When Na6MgBr8 [Fm-3m] is calculated with r2SCAN meta-GGA, the volume is 27.5 Å³ per atom.
When Y2CoRu3 [R-3m] is calculated with r2SCAN meta-GGA, the volume is 17.1 Å³ per atom.
We ran r2SCAN meta-GGA on Lu3SeS2 [P-3m1] and found that its volume is 20.2 Å³ per atom.
When Bi2MgNb2O9 [I4/mmm] is calculated with r2SCAN+rVV10, the volume is 12.9 Å³ per atom.
When NbNi2B2 [I4/mmm] is calculated with r2SCAN meta-GGA, the volume is 9.7 Å³ per atom.
We ran r2SCAN+rVV10 on ordered Mg0.2Cd0.8S [I-4] and found that its volume is 24.4 Å³ per atom.
When K2MnV2O7 [P-421m] is calculated with r2SCAN+U, the volume is 17.1 Å³ per atom.
We ran r2SCAN meta-GGA on ScTi2N3 [Immm] and found that its volume is 10.0 Å³ per atom.